Bi7WSb24S48 (space group Cm) by r²SCAN+rVV10 -> formation energy -0.31 eV per atom
layered perovskite rubidium lanthanum tantalate by HSE06 -> formation energy -3.04 eV per atom
monoclinic ScAl$_{3}$N$_{4}$ (space group #8) by r2SCAN -> formation energy -1.62 eV per atom
CaV3O8 (space group C2/m) by r²SCAN+U -> formation energy -2.62 eV per atom